Calculated properties

AuY4C2 (Cmcm, #63)
functional: r2SCAN meta-GGA
electric field gradient Vzz at Au: -14.2 ×10²¹ V/m²
ηQ(Au): 0.84
magnitude of e²qQ/h at the Au site: 188 MHz
highest nuclear quadrupole resonance frequency of gold: 105 MHz

BaAuO2 (P63/mmc)
functional: r2SCAN meta-GGA
magnitude of e²qQ/h at the Au site: 728 MHz
highest nuclear quadrupole resonance frequency of gold: 364 MHz

Al14Ca11O32 (C2, #5)
functional: r2SCAN meta-GGA
remark: signs depend on the cell's orientation
Pockels coefficient r32: 0.16 pm/V
Pockels coefficient r43: 0.06 pm/V

Pt2PdCo (R3m, #160)
functional: r2SCAN+SOC
orbital moment μL of Co for spins parallel to the c axis: 0.078 μB
orbital moment μL of Pd for spins parallel to the c axis: 0.036 μB
local orbital moment on Co for spin quantisation along the a axis: 0.025 μB
local orbital moment on Pd for spin quantisation along the a axis: 0.011 μB